Q: What does HSE06 on r2SCAN geometries give for an O atom (bonded to 1 In, 1 Ga and 2 Zn; 2.85 Å from the defect) at an O vacancy (charge 0; the missing O was bonded to 1 In, 1 Ga and 2 Zn; nearest metals Zn at 1.7 Å, Ga at 1.8 Å, Zn at 2.3 Å, In at 2.4 Å and Zn at 2.9 Å) in non-crystalline InGaZnO4 formed by cooling at 3 kelvin per picosecond (remark: such values missed their lab check; a learned potential made the glass)?
A: The quadrupole coupling C_Q of ¹⁷O is -1.62 MHz.